Calculated properties

- LuMg2SbO6 (R3): r2SCAN magnetic moment 0.00 μB/atom
- TlCa2Pb2Te5 (I4/mmm): r2SCAN magnetic moment 0.00 μB/atom
- CuIn7Ga8Sb16 (I-42m): r2SCAN+rVV10 magnetic moment 0.00 μB/atom
- MgV2O4 (I4_1/amd): r2SCAN magnetic moment 0.00 μB/atom
- PtAlO2 (R-3m): r2SCAN magnetic moment 0.00 μB/atom
- LaAuZnAs2 (Cm): r2SCAN+rVV10 magnetic moment 0.00 μB/atom
- Ag2BeGeSe4 (I-4): r2SCAN magnetic moment 0.00 μB/atom
- manganese(IV) oxide (I4/m): HSE06 magnetic moment 0.00 μB/atom
- YMgO (Cmce): r2SCAN magnetic moment 0.00 μB/atom
- Sr7Bi16TiO48 (C2/m): HSE06 magnetic moment 0.00 μB/atom
- Tb2FeC4 (Ibam): r2SCAN+rVV10 (remark: 4f moments left out) magnetic moment 0.00 μB/atom
- Sc15VC8 (P3m1): PBEsol magnetic moment 0.00 μB/atom